First-principles data

r²SCAN on r²SCAN+rVV10 geometries predicts that a Sr atom (in C10H15Sr; bonded to 5 C, and to 4 O of the surface) of reacted Sr(C5Me5)2 (split into C10H15Sr (on O) and C10H16 (with H from the slab, with no bond to the surface)) on α-cristobalite SiO2(101) with 4.9 single silanols per nm² (coverage 0.61 per nm²) (remark: other products may be lower) has a ground-state partial charge on Sr from Bader analysis of 1.60 e, a Bader charge of Sr with the core hole (hole charge included) of 2.11 e and a number of electrons gained by the adsorbate on core-hole formation from Bader analysis, which overestimates the charge transfer of 0.15.